{"compound": "tetragonal SnMnAg₂Te₄", "space_group": "I4̄2m, no. 121", "method": "r²SCAN", "shear modulus μ [GPa]": 13, "tensile modulus [GPa]": 35}
{"compound": "tetragonal RuMnSr₃O₇", "space_group": "I4mm, no. 107", "method": "r²SCAN", "shear modulus μ [GPa]": 83, "tensile modulus [GPa]": 211}
{"compound": "triclinic HgCu₂SiTe₂Se₂", "space_group": "P1, no. 1", "method": "r²SCAN", "shear modulus μ [GPa]": 23, "tensile modulus [GPa]": 62}
{"compound": "Mg2HgCdSe4", "space_group": "P-4m2", "method": "r2SCAN+rVV10", "shear modulus μ [GPa]": 15, "tensile modulus [GPa]": 41}